{"formula": "gaseous [ScPh3]2", "xc": "PBE0-D3(BJ)", "dipole moment [D]": 0.99, "energy of the highest occupied molecular orbital [eV]": -6.58, "theoretical HOMO–LUMO gap [eV]": 4.42, "E_ZPE [kJ mol⁻¹]": 1420.7, "standard-state entropy at 298 K [J/(mol K)]": 915, "harmonic wavenumber of the strongest infrared band [cm^-1]": 721}